Computed values

high quartz (silicon(IV) oxide), (0001) biaxial strain, ε = -2% | BKS (force field) | energy relative to the unstrained cell: 5.465 meV/atom | mean in-plane stress, positive in tension: -3.171 GPa
Y₂Co₂O₃S₃ (P4̄m2, No. 115) | rSCAN | density of states within about 0.2 eV of the Fermi level: 0.515 states/eV per atom | spin polarisation near the Fermi level: -43.84 % | largest spin moment on one atom: 0.838 μB
Zn3SSeTe (P3m1), -1.5% biaxial strain in the (0001) plane | Stillinger-Weber (force field) | energy relative to the unstrained cell: 6.570 meV/atom | mean in-plane stress, positive in tension: -3.006 GPa
Cd₂I₃Cl (R3̄m, No. 166) | PET-OMAD-S+D3(BJ) (machine-learned potential) | shear modulus (Hill average): 11.86 GPa | Young's modulus (Hill average): 30.21 GPa | elastic constant C11: 49.46 GPa | elastic constant C12: 16.88 GPa | elastic constant C13: 10.81 GPa | elastic constant C33: 31.30 GPa